First-principles data

[r2SCAN with HSE06's shift] amorphous As41Se59 (remark: a learned potential made the glass; this method failed a lab check: Tauc gap, between like materials): theoretical Tauc gap = 1.54 eV
[r2SCAN+rVV10] amorphous Ag9As5In14Se72 (remark: a learned potential made the glass): density = 5.262 g/cm³, Young's modulus = 24.1 GPa, mean coordination = 3.11, mean bond length = 2.589 Å, formation energy = -0.154 eV/atom
[r2SCAN meta-GGA] amorphous Sn51Ga27Si12Zn10 oxide (remark: a learned potential made the glass): static dielectric constant = 12.1
[r2SCAN with HSE06's shift] amorphous Si–N (90 at.% Si and 10 at.% N, 2.456 g/cm3) (remark: a learned potential made the glass; this method failed a lab check: refractive index): refractive index at 633 nm = 4.175
[r2SCAN with HSE06's shift] amorphous Si0.67La0.33O1.835 (remark: a learned potential made the glass): refractive index at 633 nm = 1.702
[r2SCAN meta-GGA] amorphous Ir28Ni63P9 (remark: a learned potential made the glass): density = 13.05 g/cm³, mean coordination = 11.9, mean bond length = 2.534 Å, formation energy = 0.0166 eV/atom
[r2SCAN meta-GGA] amorphous La0.9Zr0.1O1.55 (remark: a learned potential made the glass): static dielectric constant = 25.6
[r2SCAN meta-GGA] amorphous In51Sn35Mg14 oxide (remark: a learned potential made the glass): static dielectric constant = 15.1
[r2SCAN with HSE06's shift] amorphous Zr0.64Y0.36OxNy (N/(N+O) = 0.5) (remark: a learned potential made the glass): theoretical Tauc gap = 3.12 eV, refractive index at 633 nm = 2.480
[r2SCAN+rVV10] amorphous Ge43S28Sb6Te23 (remark: a learned potential made the glass): density = 4.673 g/cm³, Young's modulus = 31.7 GPa, mean coordination = 2.92, mean bond length = 2.530 Å, formation energy = -0.0691 eV/atom
[r2SCAN+rVV10] amorphous Zr0.62Ta0.38O2.19 (remark: a learned potential made the glass): density = 6.576 g/cm³, Young's modulus = 120 GPa, mean coordination of the cations = 6.34, mean bond length = 2.080 Å, formation energy = -3.39 eV/atom
[r2SCAN+rVV10] amorphous Si0.59N0.41 (2.757 g/cm3) (remark: a learned potential made the glass): Young's modulus = 193 GPa, mean coordination = 3.59, mean bond length = 1.940 Å, formation energy = -0.629 eV/atom, pressure = -0.40 GPa
[r2SCAN meta-GGA] amorphous Ge34P11Se20Te35 (remark: a learned potential made the glass): static dielectric constant = 19.4
[r2SCAN meta-GGA] amorphous Si0.5Al0.37Mg0.13O1.685 (remark: a learned potential made the glass): static dielectric constant = 5.93
[r2SCAN with HSE06's shift] amorphous Si0.68Ba0.32O1.68 (remark: a learned potential made the glass): theoretical Tauc gap = 6.14 eV, refractive index at 633 nm = 1.631
[r2SCAN+rVV10] amorphous As20Ge41Te39 (remark: a learned potential made the glass): density = 5.333 g/cm³, Young's modulus = 30.9 GPa, mean coordination = 3.03, mean bond length = 2.601 Å, formation energy = 0.0759 eV/atom
[r2SCAN with HSE06's shift] amorphous B0.46H0.29C0.15N0.1 (1.851 g/cm3) (remark: a learned potential made the glass; this method failed a lab check: refractive index): refractive index at 633 nm = 2.455
[r2SCAN meta-GGA] amorphous Al0.53Mg0.47OxNy (N/(N+O) = 0.09) (remark: a learned potential made the glass): static dielectric constant = 9.43
[r2SCAN with HSE06's shift] amorphous Si81Ca19 oxynitride with 17% N (remark: a learned potential made the glass): theoretical Tauc gap = 5.84 eV, refractive index at 633 nm = 1.635
[r2SCAN meta-GGA] amorphous Sn0.49Zn0.26Al0.18In0.07O1.615 (remark: a learned potential made the glass): static dielectric constant = 14.1
[r2SCAN meta-GGA] amorphous B18C10Fe72 (remark: a learned potential made the glass): density = 7.231 g/cm³, mean coordination = 11.7, mean bond length = 2.419 Å, formation energy = 0.0906 eV/atom
[r2SCAN+rVV10] amorphous Zn52Ga22Si20In6 oxide (remark: a learned potential made the glass): density = 4.758 g/cm³, Young's modulus = 89.7 GPa, mean coordination of the cations = 4.33, mean bond length = 1.912 Å, formation energy = -2.03 eV/atom
[r2SCAN meta-GGA] amorphous Ga0.5In0.31W0.19O1.785 (remark: a learned potential made the glass): static dielectric constant = 11.9
[r2SCAN with HSE06's shift] amorphous In40Sn34Si26 oxide (remark: a learned potential made the glass): refractive index at 633 nm = 1.938